DFT results

Task: estimate the r²SCAN result for Nb3Mn3Ge2Si (P-62m).
Answer: resistivity times mean free path along worst axis 28.2 ×10⁻¹⁶ Ω m²

Q: What does r2SCAN shifted to the HSE06 gap give for Na2Mn2S3 (C2/c)?
A: The refractive index at long wavelengths is 2.12, the electronic permittivity is 4.47, the refractive index at 589 nm is 2.21, the birefringence at long wavelengths is 0.073, the birefringence at 589 nm is 0.091 and the Abbe number is 15.

Task: estimate the r2SCAN+rVV10 result for C18H15FN2O2 (P-1).
Answer: volume 9 Å³/atom

Q: What does r2SCAN+rVV10 give for RuN4H14S2O6 (P21/c)?
A: The energy above hull is 64 meV/atom, the cohesive energy is 3.80 eV/atom and the density is 2.50 g/cm³.

Q: What does r²SCAN give for Co4LaBaP4 (P4/mmm)?
A: The mean Bader basin volume (Ba) is 24.8 Å³, the mean Bader basin volume (La) is 21.1 Å³, the mean Bader basin volume (Co) is 11.6 Å³ and the mean Bader basin volume (P) is 19.3 Å³.

Q: What does r²SCAN give for Au2NiMg4 (R-3m)?
A: The mean Bader charge (Mg) is 1.56 e, the mean Bader charge (Ni) is -1.02 e and the mean Bader charge (Au) is -2.61 e.

Q: What does r²SCAN give for AuCoV4C2 (P-6m2)?
A: The sizes of spin moments (with spin-orbit coupling, Co) is 1.74 μB.

Q: What does r²SCAN give for VLa2LiO6 (P-1)?
A: The mean Bader basin volume (Li) is 3.0 Å³, the mean Bader basin volume (La) is 18.7 Å³, the mean Bader basin volume (V) is 7.3 Å³ and the mean Bader basin volume (O) is 15.3 Å³.